compound & space group & system & theory & remark & result \\
\hline
AgW$_{5}$ & Cmmm & +2% biaxial strain in the (001) plane & r²SCAN & without LO-TO splitting & maximum zone-center phonon frequency (no LO-TO splitting) 202 1/cm \\
ZrInSeS & R3m & - & HSEsol & - & computed band gap 0.00 eV \\
MgPb$_{2}$S$_{5}$Sn$_{2}$ & R$\bar{3}$m & - & r²SCAN & - & lowest Γ-point phonon frequency excluding acoustic modes (imaginary reported as negative) 24.30 1/cm \\
LaAl & Pm-3m & on the lattice of YAl & DFT-LDA & - & D(E) averaged from about 0.2 eV below to about 0.2 eV above E$_{F}$ 0.477 states/eV per atom; mean Fermi velocity ⟨v$_{F}$⟩ 4.374 10⁵ m/s \\
AsB$_{5}$PSb$_{3}$ & R3m & +1.5% biaxial strain in the (10-10) plane, other dimensions held & GGA-PBEsol & without LO-TO splitting & maximum zone-center phonon frequency (no LO-TO splitting) 723 1/cm \\
AlCV$_{2}$ MAX phase & - & -3% uniaxial strain along [11-20] & GGA-PBEsol & - & lowest Γ-point phonon frequency excluding acoustic modes (imaginary reported as negative) 110.4 1/cm \\
Cd$_{2}$InN$_{4}$P & Pmn2$_{1}$ & - & r²SCAN & - & density ρ 6.608 g/cm3; mean nearest-neighbour distance 1.860 Å; a-axis lattice constant 6.474 Å; length of lattice vector b 6.011 Å; unit-cell parameter c 5.510 Å; average distance between Cd and its 4 nearest neighbours 2.249 Å \\
B2 AlTi & - & - & PBEsol+DMFT & - & long-time d-shell moment in the paramagnet (maximum over sites) 0.290 μ_B; largest unscreened (instantaneous) d-shell local moment 1.662 μ_B; quasiparticle mass renormalization 1.254 \\
AgBa$_{2}$LuO$_{4}$ & P4/mmm & on the lattice of Ba2ScAgO4 & HSE & without LO-TO splitting & maximum zone-center phonon frequency (no LO-TO splitting) 703 1/cm \\
K2HgGeSe4 & I-42m & - & r²SCAN & - & heat of formation -0.83 eV per atom \\
OsCeNaH6 & F-43m & under an applied pressure of 8 GPa & PET-OMat-S (machine-learned potential) & - & lowest Γ-point phonon frequency excluding acoustic modes (imaginary reported as negative) 141.4 1/cm \\
AuZn$_{3}$ & Pm$\bar{3}$m & - & GGA-PBEsol & - & lowest Γ-point phonon frequency excluding acoustic modes (imaginary reported as negative) 81.37 1/cm \\
Al$_{2}$CdSeTe$_{3}$ & P1 & -1.5% uniaxial strain along [010] & r²SCAN & - & lowest Γ-point phonon frequency excluding acoustic modes (imaginary reported as negative) 53.74 1/cm; orientationally averaged electronic relative permittivity ε$_{r}$,∞ 6.704; directionally averaged long-wavelength refractive index 2.589 \\
ordered Hf$_{0.5}$Ti$_{2.5}$MoGa$_{2}$ & C2/m & +0.8% biaxial strain in the (001) plane & PET-OMAD-S (machine-learned potential) & - & volume per atom 15.9 Å³ per atom \\
CdPSbSr$_{2}$ & Cmc2$_{1}$ & - & DD-RSH-CAM & - & computed smallest direct gap 1.063 eV \\
MgS$_{2}$Se$_{2}$Sn$_{3}$ & R3m & - & MACE-MPA-0 (machine-learned potential) & - & volume per atom 24.8 Å³ per atom \\
CGe$_{3}$Sn$_{6}$ & R3m & at 6 GPa & PET-OMAD-S (machine-learned potential) & - & lowest Γ-point phonon frequency excluding acoustic modes (imaginary reported as negative) 12.60 1/cm \\
BiGaO$_{4}$ & Cmmm & - & GGA-PBEsol & doubtful: two programs disagree under PBEsol & lowest Γ-point phonon frequency excluding acoustic modes (imaginary reported as negative) 83.49 1/cm \\
ordered HgS$_{0.5}$Se$_{0.5}$ & I$\bar{4}$2d & - & GGA-PBEsol & doubtful & isotropic average of the lattice thermal conductivity tensor at 300 K 1.038 W m⁻¹ K⁻¹; κ$_{L}$ along the c axis at 300 K 1.052 W m⁻¹ K⁻¹; average κ$_{L}$ at 300 K (isotopically pure) 1.040 W m⁻¹ K⁻¹ \\
Ba$_{2}$CuHg & R3m & - & HISS & without LO-TO splitting & maximum zone-center phonon frequency (no LO-TO splitting) 122 1/cm \\
MgMn$_{2}$O$_{3}$ & Immm & - & r2SCAN+rVV10 & not the ground state & net spin moment 1.67 μ_B/atom \\
A15 IrV$_{3}$ & - & +3.6% biaxial strain in the (111) plane & r²SCAN & - & lowest Γ-point phonon frequency excluding acoustic modes (imaginary reported as negative) 127.2 1/cm \\
MgAuF4 & P21/c & - & MS1 & - & volume per atom 12.8 Å³ per atom \\
AsB$_{2}$N & P$\bar{4}$m2 & - & SG4 & - & volume per atom 9.4 Å³ per atom \\